Simulation summary

When Au<sub>3</sub>Cu<sub>2</sub>La<sub>3</sub> (Cmcm) is calculated with r²SCAN, the La-5d N(E<sub>F</sub>) per eV per La atom is 1.14, the La-4f N(E<sub>F</sub>) per eV per La atom is 0.13, the Cu-3d N(E<sub>F</sub>) per eV per Cu atom is 0.074 and the Au-5d N(E<sub>F</sub>) per eV per Au atom is 0.062.
When YbCmO<sub>4</sub> (R-3m) is calculated with r²SCAN, the Yb-5d N(E<sub>F</sub>) per eV per Yb atom is 0.054, the Yb-4f N(E<sub>F</sub>) per eV per Yb atom is 0.49, the Cm 6d partial density of states at the Fermi level per eV per Cm atom is 0.029, the Cm 5f partial density of states at the Fermi level per eV per Cm atom is 1.04 and the O-2p N(E<sub>F</sub>) per eV per O atom is 0.60.
When Pt<sub>2</sub>Rh<sub>5</sub>Ru<sub>2</sub> (P-1) is calculated with r²SCAN, the Ru-4d N(E<sub>F</sub>) per eV per Ru atom is 1.14, the Rh-4d N(E<sub>F</sub>) per eV per Rh atom is 1.17 and the Pt-5d N(E<sub>F</sub>) per eV per Pt atom is 0.73.
We ran r²SCAN on CuPd<sub>2</sub>Zn<sub>3</sub> (P-3m1) and found that its Pd-4d N(E<sub>F</sub>) per eV per Pd atom is 0.19, its Cu-3d N(E<sub>F</sub>) per eV per Cu atom is 0.078 and its Zn-3d N(E<sub>F</sub>) per eV per Zn atom is 0.007.
When Ni12GaSn3 (P4/mmm) is calculated with r²SCAN, the Ni-3d N(E<sub>F</sub>) per eV per Ni atom is 0.61, the Ga-4s N(E<sub>F</sub>) per eV per Ga atom is 0.035, the Ga-4p N(E<sub>F</sub>) per eV per Ga atom is 0.11, the Sn-5s N(E<sub>F</sub>) per eV per Sn atom is 0.057 and the Sn-5p N(E<sub>F</sub>) per eV per Sn atom is 0.092.
When La2Ag2Ga (C2/m) is calculated with r²SCAN, the La-5d N(E<sub>F</sub>) per eV per La atom is 1.16, the La-4f N(E<sub>F</sub>) per eV per La atom is 0.13, the Ag-4d N(E<sub>F</sub>) per eV per Ag atom is 0.071, the Ga-4s N(E<sub>F</sub>) per eV per Ga atom is 0.029 and the Ga-4p N(E<sub>F</sub>) per eV per Ga atom is 1.05.
When Au<sub>5</sub>Ni<sub>2</sub>Pd<sub>5</sub> (C2/m) is calculated with r²SCAN, the Ni-3d N(E<sub>F</sub>) per eV per Ni atom is 1.37, the Pd-4d N(E<sub>F</sub>) per eV per Pd atom is 0.52 and the Au-5d N(E<sub>F</sub>) per eV per Au atom is 0.16.
We ran r²SCAN on Ba5AgAu2 (I4/mcm) and found that its Ba-5d N(E<sub>F</sub>) per eV per Ba atom is 0.93, its Ag-4d N(E<sub>F</sub>) per eV per Ag atom is 0.025 and its Au-5d N(E<sub>F</sub>) per eV per Au atom is 0.037.
We ran r²SCAN on MnS<sub>6</sub>Ta<sub>3</sub> (P6<sub>3</sub>22) and found that its Mn-3d N(E<sub>F</sub>) per eV per Mn atom is 0.16, its Ta-5d N(E<sub>F</sub>) per eV per Ta atom is 0.64 and its S-3p N(E<sub>F</sub>) per eV per S atom is 0.082.
When CaPd8Zn4 (I4/mmm) is calculated with r²SCAN, the Ca-3d N(E<sub>F</sub>) per eV per Ca atom is 0.21, the Pd-4d N(E<sub>F</sub>) per eV per Pd atom is 0.23 and the Zn-3d N(E<sub>F</sub>) per eV per Zn atom is 0.007.
When Ni<sub>2</sub>SbTe (Pbcm) is calculated with r²SCAN, the Ni-3d N(E<sub>F</sub>) per eV per Ni atom is 0.54, the Sb-5s N(E<sub>F</sub>) per eV per Sb atom is 0.093, the Sb-5p N(E<sub>F</sub>) per eV per Sb atom is 0.37, the Te-5s N(E<sub>F</sub>) per eV per Te atom is 0.058 and the Te-5p N(E<sub>F</sub>) per eV per Te atom is 0.34.
When Cu<sub>4</sub>Ga<sub>4</sub>Y<sub>3</sub> (Immm) is calculated with r²SCAN, the Y-4d N(E<sub>F</sub>) per eV per Y atom is 1.04, the Cu-3d N(E<sub>F</sub>) per eV per Cu atom is 0.21, the Ga-4s N(E<sub>F</sub>) per eV per Ga atom is 0.030 and the Ga-4p N(E<sub>F</sub>) per eV per Ga atom is 0.85.
We ran r²SCAN on Y2PtSn2 (C2/m) and found that its Y-4d N(E<sub>F</sub>) per eV per Y atom is 0.85, its Pt-5d N(E<sub>F</sub>) per eV per Pt atom is 0.20, its Sn-5s N(E<sub>F</sub>) per eV per Sn atom is 0.025 and its Sn-5p N(E<sub>F</sub>) per eV per Sn atom is 0.29.
We ran r²SCAN on Fe<sub>2</sub>Pd<sub>5</sub>V (Pbam) and found that its V-3d N(E<sub>F</sub>) per eV per V atom is 0.99, its Fe-3d N(E<sub>F</sub>) per eV per Fe atom is 0.79 and its Pd-4d N(E<sub>F</sub>) per eV per Pd atom is 0.36.
We ran r²SCAN+rVV10 on La5PdBi2 (Pnma) and found that its La-5d N(E<sub>F</sub>) per eV per La atom is 0.98, its La-4f N(E<sub>F</sub>) per eV per La atom is 0.098, its Pd-4d N(E<sub>F</sub>) per eV per Pd atom is 0.16, its Bi-6s N(E<sub>F</sub>) per eV per Bi atom is 0.011 and its Bi-6p N(E<sub>F</sub>) per eV per Bi atom is 0.12.
We ran r²SCAN on N<sub>2</sub>SiTi<sub>4</sub> (Cmcm) and found that its Ti-3d N(E<sub>F</sub>) per eV per Ti atom is 0.79, its Si-3p N(E<sub>F</sub>) per eV per Si atom is 0.10 and its N-2p N(E<sub>F</sub>) per eV per N atom is 0.062.
We ran r²SCAN on CaYCu2Si4 (Amm2) and found that its Ca-3d N(E<sub>F</sub>) per eV per Ca atom is 0.20, its Y-4d N(E<sub>F</sub>) per eV per Y atom is 0.41, its Cu-3d N(E<sub>F</sub>) per eV per Cu atom is 0.085 and its Si-3p N(E<sub>F</sub>) per eV per Si atom is 0.19.
We ran r²SCAN on Ti3Mo (Fm-3m) and found that its Ti-3d N(E<sub>F</sub>) per eV per Ti atom is 1.15 and its Mo-4d N(E<sub>F</sub>) per eV per Mo atom is 0.84.
We ran r²SCAN on Ti4AuSiC2 (P-6m2) and found that its Ti-3d N(E<sub>F</sub>) per eV per Ti atom is 0.82, its Au-5d N(E<sub>F</sub>) per eV per Au atom is 0.067, its Si-3p N(E<sub>F</sub>) per eV per Si atom is 0.12 and its C-2p N(E<sub>F</sub>) per eV per C atom is 0.077.
We ran r²SCAN on LaMo<sub>6</sub>Se<sub>8</sub> (R-3) and found that its La-5d N(E<sub>F</sub>) per eV per La atom is 0.18, its La-4f N(E<sub>F</sub>) per eV per La atom is 0.089, its Mo-4d N(E<sub>F</sub>) per eV per Mo atom is 0.81 and its Se-4p N(E<sub>F</sub>) per eV per Se atom is 0.28.
We ran r²SCAN on Ni<sub>3</sub>Pt<sub>4</sub>Ti<sub>2</sub> (C2/m) and found that its Ti-3d N(E<sub>F</sub>) per eV per Ti atom is 0.80, its Ni-3d N(E<sub>F</sub>) per eV per Ni atom is 0.87 and its Pt-5d N(E<sub>F</sub>) per eV per Pt atom is 0.38.
When GeIn<sub>3</sub>Sc<sub>4</sub> (Pmm2) is calculated with r²SCAN, the Sc-3d N(E<sub>F</sub>) per eV per Sc atom is 1.22, the In-5s N(E<sub>F</sub>) per eV per In atom is 0.015, the In-5p N(E<sub>F</sub>) per eV per In atom is 0.37, the Ge-4s N(E<sub>F</sub>) per eV per Ge atom is 0.010 and the Ge-4p N(E<sub>F</sub>) per eV per Ge atom is 0.19.
When Mg<sub>9</sub>Pt<sub>4</sub>Y<sub>11</sub> (Cmmm) is calculated with r²SCAN, the Y-4d N(E<sub>F</sub>) per eV per Y atom is 1.27 and the Pt-5d N(E<sub>F</sub>) per eV per Pt atom is 0.11.
We ran r²SCAN on Fe2CoPt8 (C2/m) and found that its Fe-3d N(E<sub>F</sub>) per eV per Fe atom is 0.70, its Co-3d N(E<sub>F</sub>) per eV per Co atom is 0.84 and its Pt-5d N(E<sub>F</sub>) per eV per Pt atom is 0.59.